Simulation summary

compound	symmetry	system	theory	remark	result
outward migration of nitrogen at Nb(110)	-	1.6 N atoms/nm², from its most stable site up to 2.15 Å deep to that on the surface	rev-vdW-DF2 + harmonic transition-state theory	this method missed its lab check	log10 of the rate constant in s⁻¹ (200 °C) 4.0; log10 of the rate constant in s⁻¹ (300 °C) 5.6; log10 of the rate constant in s⁻¹ (400 °C) 6.8
fluorinated bixbyite In2O3(111) with 3.4 F/nm²	-	reaction In* + 3 F* + 2 Hdmae(g) → In vacancy + InF(dmae)2(g) + 2 HF(g) (dmae = 2-dimethylaminoethoxide) at a top In atom (originally bonded to 3 O and 3 F), 1.78 nm² cell	RPBE//r2SCAN+rVV10	r2SCAN+rVV10 missed its lab check on which materials etch	overall reaction energy per atom removed 3.42 eV
amorphous In-Ga-Zn-O (In:Ga:Zn = 3:1:1)	-	In atom (neighbours O at 2.02, 2.05, 2.07 and 2.16 Å; nearest metal Zn at 2.84 Å; 2.59 Å from the defect) at an O vacancy (charge +2; the missing O was bonded to 3 In and 1 Zn; nearest metals In at 2.5 Å, In at 2.6 Å, Zn at 2.7 Å, In at 2.9 Å and In at 3.4 Å)	HSE06 on r2SCAN geometries	such values missed their lab check, which had only other elements; a learned potential made the glass; the sign means little, as η is near 1	quadrupole coupling C_Q of ¹¹⁵In -266 MHz; field-gradient asymmetry η 0.91
adsorbate-free Ge(100) with buckled Ge-Ge dimers in a p(2×2) arrangement	-	S atom (in F2S; bonded to 2 F, and to Ge of the surface) of reacted SF4 (split into F2S (on Ge) and 2 × F (on Ge)), coverage 0.78 per nm²	r2SCAN on r2SCAN+rVV10 geometries	other products may be lower	Bader charge of S (ground state) 1.23 e
Mo diffusion along the coincidence interface of Rh(111) with Si-terminated 3C-SiC(111)	-	matched at 4:3 surface cells, rotated by 30°, SiC strained by 0.7% and 0.7%	DFT (PBEsol)	the same calculation in r2SCAN missed its lab check; an idealized interface	energy of the substitutional Mo above the most stable state of Mo there 0.00 eV; energy of the pair of substitutional Mo and a vacancy on Rh sites above the most stable state of Mo there 1.49 eV
CH3CHCH adsorbed on Ni/Si-terminated NiSi(010) (axes b < a < c)	-	-	r2SCAN+rVV10//rev-vdW-DF2	the same calculation in rev-vdW-DF2 missed its lab check	formation energy (against CH4(g) and H2(g)) 1.90 eV
Al on Si's site near the interface of SiO2 on the polar faces of Al0.25Ga0.75N	-	5.9 Å into the amorphous SiO2 from interface 1, the metal face, (0001), of Al0.25Ga0.75N against SiO2, at a site bonded to 4 O	HSE06 hybrid DFT	one site in one model; this method missed its lab check	transition level above valence band of Al0.25Ga0.75N (0/-1) 0.64 eV; transition level below conduction band of Al0.25Ga0.75N (0/-1) 3.08 eV; transition level above valence band of amorphous SiO2 (0/-1) 1.67 eV; transition level below conduction band of amorphous SiO2 (0/-1) 5.81 eV
gas-phase protolysis SiH(N(CH3)2)3 + CH3OH → SiH(N(CH3)2)2(OCH3) + HN(CH3)2	-	-	r2SCAN-D4//ωB97X-D3(BJ)	the same calculation in ωB97M-V missed its lab check on activation energies	activation enthalpy at 298 K (from separated reactants, singlet path) 49.8 kJ/mol
AlSb	F-43m	Mg on Al's site at the Al core of the 30° Shockley partial, Burgers vector 1/6⟨112⟩, line along ⟨110⟩, glide plane (111), core structure: glide set, with its core atoms paired along the line, one defect per 17.5 Å of line	HSE06 on r2SCAN geometries	the same calculation in r2SCAN missed its lab check in Si; includes the potential of a charged line, which depends on the cell	binding energy to the dislocation (positive if they attract, charge -1) 0.15 eV
cerium-doped P6₃mc ZnO with 2.08% substitution on the zinc sublattice (8.8×10²⁰ dopant atoms/cm³)	-	periodic array of neutral dopants, at the undoped r2SCAN lattice, site symmetry m, no spin-orbit coupling	TASK on r2SCAN geometries	not checked against measurements; another form is close in energy, and other methods may prefer it; the relaxation didn't fully converge	shift of the valence band edge on doping (aligned at the host's cores) -0.007 eV; spectral weight kept by the valence band edge 92 %; share of the valence band edge on Ce 0.1 %; spin splitting of the valence band edge (minority minus majority) 0.000 eV; shift of the conduction band edge on doping (aligned at the host's cores) 0.004 eV; spectral weight kept by the conduction band edge 95 %
gallium zinc oxide (amorphous, 1 Ga per 5 Zn)	-	Zn atom (bonded to 4 O at 1.93 to 2.01 Å), defect-free, quenched sample 6	r2SCAN with semicore states	such values missed their lab check; a learned potential made the glass	quadrupole coupling C_Q of ⁶⁷Zn -12.6 MHz
amorphous In-Ga-Zn oxide (In:Ga:Zn = 5:1:6)	-	O atom (of a hydroxyl; neighbours Zn at 1.94 Å (which has 4 O), In at 2.13 Å (3 O); H at 0.979 Å; 0.98 Å from the defect) at interstitial H (charge -1; as a hydroxyl; nearest metals Zn at 2.6 Å, In at 2.7 Å, Ga at 2.8 Å, Zn at 2.8 Å and In at 2.8 Å)	LAK ΔSCF on r2SCAN geometries	a learned potential made the glass; it may ionize in a larger cell; metals trap two of the electrons, and in HSE06 such forms are almost never as stable as charge +1; without the cell's charged background, about 0.2 eV higher per unit of positive charge	core-level O 1s binding-energy shift (relative to its element's mean in the defect-free film) 0.88 eV
monoclinic HfO2	-	(S_O–F_O) defect complex, charge 0, spin 1/2, on the O site with 3 Hf at a mean 2.08 Å and the O site with 3 Hf at a mean 2.08 Å, about C1 symmetry, nucleus: S with 4 Hf at 2.40 to 3.03 Å, 1 F at 2.63 Å and 2 O at 2.73 to 2.75 Å, part of the defect, 2.4 Å from the atom with the most spin	r2SCAN on HSE06 geometries	this charge is never the stable one; the isotropic part lacks core polarization	isotropic ³³S hyperfine coupling a -3.35 MHz; axial ³³S hyperfine coupling b (A∥ = a + 2b) 0.42 MHz
indium zinc oxide (amorphous, 1 In per 5 Zn)	-	O atom (bonded to 1 In and 2 Zn; to 1 In and 3 Zn without the defect; 1.69 Å from the defect) at interstitial H (charge -1; as a hydroxyl; nearest metals Zn at 2.4 Å, Zn at 2.4 Å, In at 2.6 Å, Zn at 2.7 Å and In at 2.9 Å)	LAK on r2SCAN geometries	such values missed their lab check; a learned potential made the glass; it may ionize in a larger cell; metals trap two of the electrons, and in HSE06 such forms are almost never as stable as charge +1	quadrupole coupling C_Q of ¹⁷O -3.04 MHz
rutile SnO2	-	(V_Sn–Ta_Sn) defect complex, charge -2, spin 1/2, about C1 symmetry, nucleus: Sn with 6 O at 1.93 to 2.12 Å, 2.1 Å from the atom with the most spin	r2SCAN on HSE06 geometries	the isotropic part lacks core polarization	isotropic ¹¹⁹Sn hyperfine coupling a 173 MHz; axial ¹¹⁹Sn hyperfine coupling b (A∥ = a + 2b) 6.10 MHz
fluorinated anatase TiO2(101) at an F density of 10.3 per nm²	-	reaction Ti* + 4 F* + 2 HNMe2(g) → Ti vacancy + TiF2(NMe2)2(g) + 2 HF(g) at a top Ti atom (originally bonded to 4 O and 2 F), 1.16 nm² cell	ωB97M-V//r2SCAN+rVV10	r2SCAN+rVV10 missed its lab check on which materials etch	overall reaction energy per atom removed 5.36 eV
Si vacancy with added 3 H near the interface of pseudomorphic Si0.75Ge0.25 on Si(001)	-	3.4 Å into the Si from interface 1	HISS	one site in one model; a nearby site is lower; a lower state of another sort isn't counted; not checked against measurements	passivation reaction energy (negative if exothermic) exchanging atoms with H2 molecules (Fermi level at mid-gap of Si0.75Ge0.25) -3.03 eV
extra O atom at an interstitial site near the amorphous HfO2/amorphous Al2O3 interface	-	3.2 Å into the amorphous HfO2 from interface 2, bonded to 1 Al + 1 Hf + 1 O at charge +2, bonded to 1 Al + 2 Hf at charge -2	HISS	one site in one model; the same calculation in HSE06 missed its lab check	effective correlation energy U (charge 0) 1.20 eV
the reaction Al(CH3)2Cl* → Al(CH3)2* + Cl* on Al/Rh-terminated RhAl(110) precovered with 7.9 CH3 per nm²	-	1.01 nm² cell	rev-vdW-DF2	the saddle has no imaginary mode on a rigid slab; the layer rearranges into a higher form than its reference, and a lower one may exist	Al-Cl distance in the transition state (breaking bond) 2.84 Å; net Bader charge on the adsorbate in the transition state -0.15 e; zero-point correction to the forward barrier 0.02 eV
P-4m2 InAlP2 with 6.8×10²⁰ Si atoms/cm³ occupying 6.25% of the In positions	-	ordered alloy, periodic array of neutral dopants, at the undoped r2SCAN lattice, no spin-orbit coupling	TASK on r2SCAN geometries	the same calculation in HSE06 missed its lab check; the band edge that is followed isn't the host's outermost in this method	calculated change in the band gap (undoped host with as many electrons in jellium) -0.033 eV
α-GeSe	-	Pd_i center	DD-RSH-CAM	-	distance from the Pd atom to its nearest neighbour, Ge (charge +2) 2.37 Å; distance from the Pd atom to its nearest neighbour, Ge (charge +1) 2.40 Å; distance from the Pd atom to its nearest neighbour, Ge (charge 0) 2.40 Å
monoclinic ZrO2	P21/c	N on O's site, charge +2, at a 3-fold site of O, C1 symmetry, atom: the defect's N, with 1 O and 2 Zr as neighbours	r2SCAN meta-GGA	-	single-atom (Einstein) wavenumber (stiffest axis, with all other atoms held) 773 cm-1; single-atom (Einstein) wavenumber (middle axis, with all other atoms held) 564 cm-1; single-atom (Einstein) wavenumber (softest axis, with all other atoms held) 328 cm-1
zinc-blende CdTe	No. 216	(V_Te–As_Te) defect complex, charge +1	r2SCAN meta-GGA	-	Bader charge of Cd (one atom 2.0 Å from the defect's centre) 0.53 e; Bader charge of Cd (mean over 2 atoms 3.5 Å from the defect's centre) 0.58 e; Bader charge of Te (mean over 2 atoms 4.0 Å from the defect's centre) -0.58 e; Bader charge of Cd (mean over 2 atoms 4.2 Å from the defect's centre) 0.56 e; Bader charge of Cd (one atom 4.7 Å from the defect's centre) 0.57 e; Bader charge of Te (one atom 5.2 Å from the defect's centre) -0.59 e
aqueous Al-P scission with HF as the etching species (Al(OH)2(H2O)-PH2 cluster for AlP)	-	3 further explicit waters, etchant at 1 mol/L, a path on which the metal first binds the new group	ωB97M-V/SMD//B3LYP-D4	this method missed its lab check; no saddle was found, so a constrained structure stands in for it; includes the metal's uptake of water; the metal may hold too few waters	electronic energy of the third transition state relative to the separated reactants (Al-P breaks) -145.6 kJ/mol
GaAl3P4	No. 215	Ni_Al center, an ordered alloy, with the pure elements as reservoirs	HSE06 hybrid DFT	a hybrid suits this metal reservoir poorly; not checked against measurements	formation energy with Fermi level in mid gap 1.84 eV; most stable charge with Fermi level in mid gap -1 e; formation energy with Fermi level at valence band top (charge 0) 2.40 eV; formation energy with Fermi level at valence band top (charge -1) 3.00 eV; formation energy with Fermi level at valence band top (charge -2) 5.12 eV
ZB GaAs	-	(Te_As–Ga_As) defect complex, charge 0, spin 1/2, about Cs symmetry, nucleus: Ga with 4 As at 2.46 Å, 6.18 Å from the atom with the most spin	DD-PBE0 on HSE06 geometries	the isotropic part lacks core polarization	isotropic ⁶⁹Ga hyperfine coupling a 40.1 MHz; axial ⁶⁹Ga hyperfine coupling b (A∥ = a + 2b) 7.19 MHz
Ru-decorated Σ9 (221)[1-10] symmetric tilt grain boundary in fcc Rh	-	substituting for Rh, 1.15 solute atoms per nm²	PBEsol + Landauer transport	the same calculation in r2SCAN missed its lab check on pure metals' clean boundaries; may not be converged	specific resistance added to the clean boundary's 0.018 fΩ m²; specific resistance 0.425 fΩ m²; mean electron reflection probability 48.8 %; Landauer conductance per area 1.148 ×10¹⁵ S/m²
α-Al2O3	No. 167	Se_O center, charge +4, Se relaxed off the site, like an interstitial beside a vacancy	HSE06 (partly with r2SCAN force constants) + T-matrix	not checked against measurements; the defect's scattering is probably a little low; a charged defect's resonance can depend on the cell's size	lowest resonant phonon-scattering frequency (sharp or broad, from the scattering phase shifts) 3.4 THz
Si2N2O	No. 36	sinoite structure, axes c < b < a, in tension along [100], other stresses relaxed	r2SCAN meta-GGA	-	volume change (at 15% tensile strain) 6.8 %; volume change (at 17.5% tensile strain) 7.8 %; volume change (at 20% tensile strain) 8.7 %; volume change (at 22.5% tensile strain) 9.8 %; volume change (at 25% tensile strain) 10.7 %; volume change (at 27.5% tensile strain) 11.9 %
V2AlC	No. 194	vacancy-assisted Zn migration, on Al's site, paired with a vacancy of Al	optB86b-vdW on r2SCAN geometries	the same calculation in r2SCAN missed its lab check	activation energy of diffusion at a fixed vacancy concentration 0.80 eV
indium zinc oxide (amorphous, 1 In per 2 Zn)	-	In atom (bonded to 5 O; 3.72 Å from the defect) at an O vacancy holding one H (charge -1; as H on metal; the missing O was bonded to 3 In and 1 Zn; nearest metals In at 2.2 Å, In at 2.2 Å, Zn at 2.3 Å, In at 2.3 Å and In at 3.1 Å)	r2SCAN meta-GGA	not checked against measurements; a learned potential made the glass; it may ionize in a larger cell; metals trap two of the electrons, and in HSE06 such forms are almost never as stable as charge +1; without the cell's charged background, about 0.2 eV higher per unit of positive charge; with the core hole its sign may differ	initial-state In 1s binding-energy shift (relative to its element's mean in the defect-free film) 0.23 eV; initial-state In 1s binding-energy shift (relative to the same atom without the defect) 0.11 eV
c-Si	-	(Ni_i–Al_Si) defect complex, net spin 1 μB at charge 0 and 0 μB at charge -1	r2SCAN meta-GGA	such barriers missed their lab check, and real ones can be far lower	Marcus capture barrier (hole capture at charge -1) 0.26 eV